- otherwise saturated Cl/Si(001)-(2×1) surface, reaction PCl3(g) → PCl2* + Cl* (dissociative adsorption) at the two atoms of one dimer (bare Si and bare Si), 2.36 nm² cell: HSE06-D3(BJ)//r2SCAN+rVV10 (remark: r2SCAN+rVV10 missed its lab check on barriers) E(TS) − E(adsorbed reactants) 0.25 eV, ΔE‡ relative to separated reactants -0.85 eV, barrier ΔE‡ to the back reaction 2.12 eV, maximum cumulative rise in energy from any state to a later one on the reaction profile, net of any dips 0.25 eV
- clean copper (111) surface, reaction [C6H3N3]H* + RuO4 → [C6H3N3]ORuO2(OH)* at a full inhibitor layer of benzotriazole (bound by benzotriazole → C6H4N3* + ½ H2; 4.7 per nm²), 1.48 nm² cell: r2SCAN+rVV10 (remark: not checked against measurements; from a constrained structure, not a true saddle; the adsorbed precursor is ionized, so this holds only at about one per cell) E$_{TS}$ − E$_{IS}$, with the adsorbed state as initial state (IS) 0.82 eV
- amorphous Al$_2$O$_3$ surface with an OH density of 7.2 nm⁻², reaction O-H* + Mo(NMe2)4 → O-Mo(NMe2)3* + HNMe2 (Mo(NMe2)4 = tetrakis(dimethylamido)molybdenum) at a full inhibitor layer of bis(dimethylamino)dimethylsilane (bound by SiMe2(NMe2)2 + H* → SiC4H12N* + C2H7N; 1.8 per nm²), less one molecule per cell,, 1.11 nm² cell: r2SCAN+rVV10 (remark: not checked against measurements; an unconfirmed saddle; its electronic state is in doubt; one patch of a glass that a learned potential made; the slab has a lower form) E$_{TS}$ − E$_{IS}$, with the adsorbed state as initial state (IS) 0.60 eV
- clean antimony-terminated silicon (001) surface, 2×1, reaction In (adatom) + Sb (top layer) → In (top layer) + Sb (adatom) (an adatom's exchange into the top layer), 2.36 nm² cell: rev-vdW-DF2//r2SCAN+rVV10 (remark: not checked against measurements; its electronic state is in doubt) energy barrier 1.29 eV, reverse activation energy from an intermediate 0.37 eV